{"formula": "Mn3Co", "sg": "Cmcm", "xc": "r²SCAN", "highest magnetic moment on any atom [μB]": 3.59, "magnetic polarization J [T]": 1.01, "absolute value of the spin polarization at E_F [%]": 6, "ferromagnetic stabilization energy relative to the lowest competing magnetic order [meV per magnetic atom]": -245}
{"formula": "aluminum antimonate (AlSbO4)", "sg": "Cmmm", "xc": "diffusion Monte Carlo on cohesion (with LDA's fixed nodes)", "diffusion Monte Carlo cohesive energy [eV per atom]": 5.28}
{"formula": "Ga4Ge3O12", "sg": "P-1", "xc": "r²SCAN+rVV10", "calculated band gap [eV]": 2.88}
{"formula": "ZrMoO4", "sg": "I41/amd", "xc": "r²SCAN+U", "elastic shear modulus [GPa]": 141, "Young's modulus (Y) [GPa]": 360}